First-principles data

* Ni10HgAu [C2/m]: r²SCAN (remark: doubtful) shear modulus (Hill average) 78.15 GPa, Young's modulus (Hill average) 205.3 GPa, highest zone-centre vibration of the computed cell 269.0 cm⁻¹, energy of mixing from Ni5Au and Ni5Hg in the Cmmm structure -1.765 meV/atom, Poisson's ratio (Hill average) 0.313, longitudinal speed of sound in a polycrystal 5.016 km/s